## mu-Nb6Co7 in R-3m, no. 166, +1% uniaxial strain along [0001]
PET-OMat-S (machine-learned potential) results
volume per atom: 13.8 Å^3/atom

## NbRh3B in Pm-3m, no. 221
MVS results
DOS near EF (about ±0.2 eV): 1.282 states/eV per atom

## NiHgF6 in R-3, no. 148
AM05 results
computed bandgap energy: 1.23 eV

## Nb3Ru in Pm-3n, no. 223
MS2 results
formation energy: -0.17 eV per atom

## YSc3Pd8Cu4 in Immm, no. 71, -0.75% uniaxial strain along [001]
GGA-PBEsol results
DOS near EF (about ±0.4 eV): 0.330 states/eV per atom
E(ε) − E(0): 0.486 meV/atom
uniaxial normal stress (compression negative): -1.181 GPa

## In2BP2As in I-4m2, no. 119
PET-OMat-S (machine-learned potential) results
volume per atom: 21.5 Å^3/atom

## KPrO2 in R-3m, no. 166
r²SCAN results
net magnetic moment μ: 0.50 μB per atom

## Ti3Ga2 in P4/mbm, no. 127
HSE results
computed bandgap energy: 0.00 eV

## Ti6InBi in Pm-3, no. 200
r²SCAN+rVV10 results
DOS near EF (about ±0.2 eV): 1.586 states/eV per atom

## SrVS3 in Cmc21
WC results
net magnetic moment μ: 0.12 μB per atom

## C8H10P2 in P21/c
rVV10 results
remark: doubtful: two programs disagree under rVV10
volume per atom: 10.8 Å^3/atom

## Sn5Ge10Pb in P3m1, no. 156
optB88-vdW results
DOS near EF (about ±0.4 eV): 0.120 states/eV per atom

## MgCd2HgS4 in I-42m
revTPSS results
electron band mass: 0.16 m0

## Mn2Fe3Ge in P63/mmc, no. 194
GGA-PBEsol results
frequency of the lowest Γ-point optical mode (negative values denote imaginary frequencies): 95.78 cm^-1

## LaInOSe2 in P4/nmm, no. 129
PBE0 results
computed bandgap energy: 2.52 eV

## Co4Au5In in P4/mmm
r²SCAN results
remark: doubtful: it relaxed to a cell whose proportions differ from the given one's by over 8%; without LO-TO splitting
maximum zone-center phonon frequency (no LO-TO splitting): 206 cm^-1